{"compound": "InAlO3", "space_group": "R32", "method": "PBEsol", "CBM effective mass [m₀]": 0.26}
{"compound": "MgGeO2", "space_group": "Cmc21", "system": "+1.5% uniaxial strain along [010]", "method": "r²SCAN+rVV10", "CBM effective mass [m₀]": 0.41}
{"compound": "ZnSc2GeO6", "space_group": "P-6m2", "method": "LDA", "CBM effective mass [m₀]": 0.48}
{"compound": "BaSrTi2O6", "space_group": "P4/mmm, No. 123", "system": "+1.5% biaxial strain in the (001) plane", "method": "r2SCAN", "CBM effective mass [m₀]": 0.63}
{"compound": "YScInN3", "space_group": "Imm2, No. 44", "method": "PBEsol", "CBM effective mass [m₀]": 0.38}
{"compound": "CdNiCl4", "space_group": "C2/m, No. 12", "method": "LDA+U", "remark": "doubtful", "CBM effective mass [m₀]": 2.59}
{"compound": "Ga3P2As", "space_group": "Cc, No. 9", "method": "GLLB-SC", "remark": "doubtful", "CBM effective mass [m₀]": 0.14}
{"compound": "Pb2ZrTiO6", "space_group": "P4/mmm, No. 123", "method": "LDA", "remark": "doubtful", "CBM effective mass [m₀]": 0.72}
{"compound": "Ba2BiTaO6", "space_group": "R-3, No. 148", "system": "+0.8% biaxial strain in the (0001) plane", "method": "PBEsol", "CBM effective mass [m₀]": 0.49}
{"compound": "ordered Sc0.625Al0.375N", "space_group": "R-3m, No. 166", "system": "at 12 GPa", "method": "PBEsol", "remark": "doubtful: the gap is so narrow that the bands may be inverted", "CBM effective mass [m₀]": 0.29}
{"compound": "SnGeSiS6", "space_group": "Cc", "system": "at 2 GPa", "method": "PBE", "CBM effective mass [m₀]": 0.50}
{"compound": "KScHf2O6", "space_group": "Amm2, No. 38", "method": "PBEsol", "remark": "doubtful", "CBM effective mass [m₀]": 1.78}
{"compound": "In8Te3Se3S2", "space_group": "Pm", "method": "r²SCAN+D3(BJ)", "CBM effective mass [m₀]": 0.12}
{"compound": "ordered Ge1.5Si1.5N4", "space_group": "P-6, No. 174", "system": "+1.2% biaxial strain in the (0001) plane", "method": "PBE", "CBM effective mass [m₀]": 0.35}
{"compound": "ScGe2SbSe5", "space_group": "P3m1, No. 156", "method": "rev-vdW-DF2", "remark": "doubtful", "CBM effective mass [m₀]": 0.58}
{"compound": "HfSn3O8", "space_group": "Pmmm", "system": "at 1.5 GPa", "method": "PBEsol", "CBM effective mass [m₀]": 0.20}
{"compound": "KBe2BO3F2", "space_group": "R32, No. 155", "system": "-1.6% uniaxial strain along [11-20]", "method": "mBJ", "CBM effective mass [m₀]": 0.68}
{"compound": "KLiTa2O6", "space_group": "R32", "method": "PBEsol", "CBM effective mass [m₀]": 0.48}
{"compound": "Pb4S2SeTe", "space_group": "Pm, No. 6", "method": "rev-vdW-DF2", "remark": "doubtful", "CBM effective mass [m₀]": 0.45}
{"compound": "Sr2ZrTiO6", "space_group": "Pmm2", "method": "PBEsol", "remark": "doubtful", "CBM effective mass [m₀]": 0.84}
{"compound": "LaYTa2O8", "space_group": "P2, No. 3", "system": "+1.5% shear strain between [010] and [100]", "method": "vdW-DF-cx", "CBM effective mass [m₀]": 1.76}
{"compound": "In3AlO6", "space_group": "R3", "system": "+2.4% biaxial strain in the (10-10) plane", "method": "PBE", "CBM effective mass [m₀]": 0.18}
{"compound": "Sc5InN6", "space_group": "C2/m, No. 12", "method": "LDA", "CBM effective mass [m₀]": 0.43}
{"compound": "NaAgH2O2", "space_group": "Pma2, No. 28", "system": "+1.2% biaxial strain in the (010) plane", "method": "vdW-DF-cx", "CBM effective mass [m₀]": 0.65}
{"compound": "GeSc2Te4", "space_group": "Cccm, No. 66", "method": "PBE", "remark": "doubtful: the gap is so narrow that the bands may be inverted", "CBM effective mass [m₀]": 0.35}
{"compound": "SnWO5", "space_group": "I4mm, No. 107", "method": "PBEsol", "remark": "doubtful", "CBM effective mass [m₀]": 1.08}
{"compound": "Sr2HfTiO6", "space_group": "Amm2, No. 38", "system": "+3% biaxial strain in the (001) plane, other dimensions held", "method": "BLYP+U", "CBM effective mass [m₀]": 1.31}
{"compound": "CdMnTe2", "space_group": "Cm", "method": "PBE+U", "CBM effective mass [m₀]": 0.12}
{"compound": "wurtzite CdSe", "space_group": "P63mc", "method": "rVV10", "remark": "doubtful: the gap is so narrow that the bands may be inverted", "CBM effective mass [m₀]": 0.03, "measured": "electron mass 0.13 m_e (at Γ)"}
{"compound": "CsPbCl2Br perovskite", "space_group": "P4/mmm, No. 123", "system": "-1% uniaxial strain along [100]", "method": "PBE", "CBM effective mass [m₀]": 0.22}
{"compound": "ordered Si0.5Ge2.5N4", "space_group": "Pm, No. 6", "method": "r2SCAN", "CBM effective mass [m₀]": 0.29}
{"compound": "HfZrGe2O8", "space_group": "C222, No. 21", "system": "on the lattice of HfZrTi2O8", "method": "PBE", "CBM effective mass [m₀]": 0.55}